compound  case  functional  remark  outward kinetic energy left to the Si once it has escaped (estimated after a recoil of 29.07 eV) [eV]
Si(111) with singly terminated top-layer atoms (7.8 per nm² carrying I instead of H, any others keeping H)  recoil ejection of SiI from the surface, 1.15 nm² cell, 0 K, initial velocity along the outward normal given to the whole SiI unit, which is anchored by 3 Si-Si bonds and whose Si sits 2.45 Å below the top atom  r2SCAN molecular dynamics  not checked against measurements  1.36